Computed values

Calculations on CoFeO$_{5}$V (space group No. 12) with a test of r²SCAN+U's magnetic order (no splitting calculated) yield a mean altermagnetic splitting in HSE06 of 0.000 eV.

Calculations on zincochromite (zinc chromite) with a test of r²SCAN+U's magnetic order (no splitting calculated) yield a mean altermagnetic splitting in HSE06 of 0.000 eV.

With a test of r²SCAN+rVV10's magnetic order (no splitting calculated), we obtain for Br$_{4}$F$_{2}$Rb$_{2}$Ta (space group No. 12) a mean altermagnetic splitting in HSE06 of 0.000 eV.

With a study of an altermagnet's splitting in HSE06 (with r²SCAN's k-mesh correction), we obtain for CsCuPdF6 (space group C2/c) a mean altermagnetic splitting in HSE06 of 0.028 eV.

Calculations on AsCaFeO$_{5}$ (space group No. 15) with a test of r²SCAN's magnetic order (no splitting calculated) yield a mean altermagnetic splitting in HSE06 of 0.000 eV.

Calculations on I$_{2}$SV$_{2}$ (space group No. 70) with a study of an altermagnet's splitting in HSE06 (with r²SCAN's k-mesh correction) (remark: from a coarse k-mesh) yield a mean altermagnetic splitting in HSE06 of 0.077 eV.

Calculations on Co$_{2}$O$_{5}$Sr$_{2}$ (space group No. 26) with a study of an altermagnet's splitting in HSE06 (with r²SCAN+U+rVV10's k-mesh correction) (remark: from a coarse k-mesh) yield a mean altermagnetic splitting in HSE06 of 0.012 eV.

With a test of r²SCAN+U's magnetic order (no splitting calculated), we obtain for trirutile-type Li2MoF6 (space group P42/mnm) a mean altermagnetic splitting in HSE06 of 0.000 eV.

With a study of an altermagnet's splitting in HSE06 (with r²SCAN+U+rVV10's k-mesh correction), we obtain for ZnMnCl4 (space group Fdd2) a mean altermagnetic splitting in HSE06 of 0.086 eV.

With a test of r²SCAN's magnetic order (no splitting calculated), we obtain for CsFSe$_{2}$V$_{2}$ (space group No. 123) a mean altermagnetic splitting in HSE06 of 0.000 eV.

With a test of r²SCAN+U's magnetic order (no splitting calculated), we obtain for Cu2CoF9 (space group P-3m1) a mean altermagnetic splitting in HSE06 of 0.000 eV.

With a test of r²SCAN+U's magnetic order (no splitting calculated), we obtain for ClFeLiMoO$_{4}$ (space group No. 11) a mean altermagnetic splitting in HSE06 of 0.000 eV.

Calculations on Cr$_{2}$F$_{12}$Rb$_{4}$Sc (space group No. 74) with a test of r²SCAN+U's magnetic order (no splitting calculated) yield a mean altermagnetic splitting in HSE06 of 0.000 eV.

With a test of r²SCAN's magnetic order (no splitting calculated), we obtain for Li$_{2}$MnSeTe (space group No. 105) a mean altermagnetic splitting in HSE06 of 0.000 eV.

With a test of r²SCAN's magnetic order (no splitting calculated), we obtain for double perovskite La$_{2}$LiO$_{6}$Re a mean altermagnetic splitting in HSE06 of 0.000 eV.

With a study of an altermagnet's splitting in HSE06 (with r²SCAN+U+rVV10's k-mesh correction), we obtain for TlMnCl3 (space group Pnma) (remark: from a coarse k-mesh) a mean altermagnetic splitting in HSE06 of 0.013 eV.